[rev-vdW-DF2] CHCCCH adsorbed on Mo(321): closest C(ads)–Mo(surf) contact = 2.15 Å, maximum C–H bond distance in the adsorbate = 1.10 Å, d_max(C-C) within the adsorbate = 1.43 Å
[rev-vdW-DF2] CNH2 adsorbed on Mo/N-terminated β-Mo2N(001): closest C(ads)–Mo(surf) contact = 2.16 Å, closest N(ads)–Mo(surf) contact = 2.25 Å, adsorbate C–N bond length = 1.46 Å, adsorbate N–H bond length = 1.02 Å
[rev-vdW-DF2] CH₂OH* on Si-terminated Mo₅Si₃(110): closest C(ads)–Mo(surf) contact = 2.21 Å, closest O(ads)–Mo(surf) contact = 2.19 Å, adsorbate C–H bond length = 1.10 Å, adsorbate C–O bond length = 1.48 Å, adsorbate O–H bond length = 0.98 Å